Computed values

## KLi₃In₄Te₈ (P4̄)
hybrid DFT (HSE06) results
calculated band gap E_g: 2.1 eV

## Rb5YBi4Te2Se8 (R-3m)
r²SCAN+rVV10 results
calculated band gap E_g: 0.4 eV

## AgBiCu₂₃As₇S₃₂ (Cmm2)
r²SCANh results
calculated band gap E_g: 0.6 eV

## SmFeC₂ (Amm2)
DFT (r2SCAN) results
remark: 4f levels left out
calculated band gap E_g: 0.0 eV

## Yb3Cd2As2Se2 (R-3m)
hybrid DFT (HSE06) results
calculated band gap E_g: 1.2 eV

## Hg₂CdTeSeS (Cc)
hybrid DFT (HSE06) results
calculated band gap E_g: 0.4 eV

## KNa2Sb (Fm-3m)
HSE06 with spin-orbit coupling results
calculated band gap E_g: 1.3 eV
experiment: band gap = 1.0 eV (cubic, AlCu2Mn type, p-type)

## NaBa₂AlO₄ (Cmc2₁)
hybrid DFT (HSE06) results
calculated band gap E_g: 4.4 eV